DFT results

gas-phase EI fragmentation pathway CH$_2$CHO + e⁻ → [HCO]⁺ + CH$_2$ + 2e⁻, parent molecule: vinoxy radical by ωB97M-V//ωB97X-D3(BJ) (remark: not checked against measurements) -> thermochemical threshold energy at 0 K 12.47 eV
hydroxylated monoclinic HfO$_2$ (-111) facet with 2.3 terminal OH and 2.3 μ-OH groups per nm², Cl atom (bonded to Zr, and to 2 Hf of the surface) of intact adsorbed ZrCl4, surface coverage 0.76 nm⁻² by r2SCAN ΔSCF on r2SCAN+rVV10 geometries (remark: not checked against measurements; at best metastable, as a reacted form is lower; a bond of the surface opens) -> core-level Cl 2p3/2 binding-energy shift (relative to Cl bonded to Zr in gaseous ZrCl4) -2.46 eV, initial-state part of the Cl 2p3/2 shift (relative to Cl bonded to Zr in gaseous ZrCl4) -1.11 eV, final-state (screening) part of the Cl 2p3/2 shift (relative to Cl bonded to Zr in gaseous ZrCl4) -1.35 eV
Si–Si bond scission in Si(GeH$_3$)(SiH$_3$)(OH)-SiH$_3$ (SiGe cluster model) by aqueous F⁻, 3 additional explicit waters, etchant concentration 1 mol/L, associative mechanism, alternative to the lowest-energy path located by LC-ωPBE-D3(BJ)/SMD//B3LYP-D4 (remark: this method missed its lab check) -> Gibbs energy barrier at 25 °C (largest rise from the reactants or any minimum reached first) 95.3 kJ/mol
otherwise H-passivated 4H-SiC(0001), reaction Al(CH3)3(g) → Al(CH3)2* + CH3* (dissociative adsorption) at two neighbouring top atoms (bare Si and bare Si), cell cross-section 0.98 nm² parallel to the surface by r2SCAN+rVV10 -> length of the new Al-Si bond in the product 2.53 Å, length of the new C-Si bond in the product 1.88 Å
wurtzite Al$_{0.75}$Sc$_{0.25}$N with 16.7% La on the cation sublattice, (0001) film, ε$_{xx}$ = ε$_{yy}$ = +2%, single SQS cell (Al$_{28}$Sc$_{12}$La$_8$N$_{48}$) by r2SCAN+rVV10 -> effective coordination number of N 3.4, mean bond length of N 1.986 Å
coherent epitaxial Nb film on V(100) by PBEsol (remark: the same calculation in r2SCAN+rVV10 missed its lab check on wetting) -> energy per atom to add monolayer 1 from the unstrained bulk metal (negative if it wets) -0.10 eV, energy per atom to add monolayer 2 from the unstrained bulk metal 0.45 eV, energy per atom to add monolayer 3 from the unstrained bulk metal 0.19 eV, change in surface energy from the first monolayer, against the bulk metal -0.18 J/m²
process e⁻ + ZrF$_4$(PH$_3$) → ZrF$_4$⁻ + PH$_3$ (DEA, gas phase) by ωB97M-V//ωB97X-D3(BJ) (remark: not checked against measurements) -> thermochemical threshold energy at 0 K -0.20 eV
an O vacancy with added H and F near the interface of amorphous SiO2 on amorphous InGaZnO4 (model 2), 3.2 Å into the amorphous InGaZnO4 from interface 1 by r²SCAN (remark: one site in one model; shallow levels aren't counted) -> stable charge across the gap of amorphous InGaZnO4 2 e
α-cristobalite SiO$_2$(101) at a surface chlorine coverage of 4.9 nm⁻², surface Si atom (bonded to 4 O; 2.9 Å below the surface's top heavy atom; one of 4 alike) by r2SCAN ΔSCF on r2SCAN+rVV10 geometries (remark: its lab check passed, but had no case like this) -> core-level Si 2p3/2 binding energy (from the vacuum level, calibrated to one measured line) 109.10 eV
oxygen vacancy (V_O) close to the interface between amorphous HfO$_2$ and amorphous Al$_2$O$_3$, 1.9 Å into the amorphous HfO2 from interface 1, total charge +1, reaction: H in the O vacancy → the vacancy + H on a nearby anion by HSE06 + transition-state theory with a kT/h prefactor (remark: one path at one site in one model; not checked against measurements) -> log10 of the zero-point-corrected forward rate per second (at 125 °C) -27.6, log10 of the zero-point-corrected forward rate per second (at 400 °C) -10.8, log10 of the zero-point-corrected reverse rate per second (at 125 °C) 8.9, log10 of the zero-point-corrected reverse rate per second (at 400 °C) 10.8
B4 zinc oxide, Sb$_{Zn}$, charge +2, spin 1/2, about C3v symmetry, nucleus: Zn with 4 O at 1.96 to 2.05 Å, 5.16 Å from the atom with the most spin by PBEsol on HSE06 geometries (remark: this charge is never the stable one; the isotropic part lacks core polarization) -> isotropic ⁶⁷Zn hyperfine coupling a 2.58 MHz, axial ⁶⁷Zn hyperfine coupling b (A∥ = a + 2b) 0.35 MHz
wurtzite aluminum nitride, C$_{N}$-H$_{i}$ complex, charge +1, spin 1/2, about Cs symmetry, nucleus: C with 1 H at 1.10 Å and 4 Al at 2.00 to 2.22 Å, part of the defect and with the most spin by PBEsol on HSE06 geometries -> isotropic ¹³C hyperfine coupling a 29.4 MHz, axial ¹³C hyperfine coupling b (A∥ = a + 2b) 42.0 MHz, net spin on the atom (in its Voronoi cell) 0.426 electrons
W on Ga's site with added H near the interface of amorphous Al2O3 on amorphous InGa3Zn2O8, 0.6 Å into the amorphous InGa3Zn2O8 from interface 1 by HISS (remark: one site in one model; includes a wider rearrangement of the stack; the passivant doesn't stay bonded at the defect; an unsure charge correction; not checked against measurements) -> binding energy (positive if bound) relative to a free H atom (Fermi level at the VBM of amorphous InGa3Zn2O8) 8.13 eV, binding energy (positive if bound) relative to a free H atom (Fermi level at mid-gap of amorphous InGa3Zn2O8) 6.23 eV, binding energy (positive if bound) relative to a free H atom (Fermi level at the CBM of amorphous InGa3Zn2O8) 4.32 eV
Pt(MeCp)Me3 adsorbed on bare Si0.5Ge0.5(100), with buckled dimers (p(2×2)), molecularly adsorbed at 0.82 per nm² by r2SCAN+rVV10 (remark: this method missed its lab check; partly dissociated, with a bond stretched by over 18%; one random arrangement of the alloy; at best metastable, as a reacted form is lower in r2SCAN+rVV10) -> adsorption energy (negative if bound) -1.96 eV
(3-aminopropyl)triethoxysilane adsorbed on bare Cu(111), molecularly adsorbed at 0.67 per nm² by rev-vdW-DF2 -> shortest bond from adsorbate N to surface Cu 2.12 Å
S in place of one Al atom in the top plane of the Al-terminated RuAl(100) surface by rev-vdW-DF2 (remark: this method missed its lab check on pure metals) -> substitution energy (S taken from gaseous H2S minus H2, Al returned to solid Al) -0.11 eV, segregation energy (from the like site 5.8 Å deep, negative if this site is favored) -1.39 eV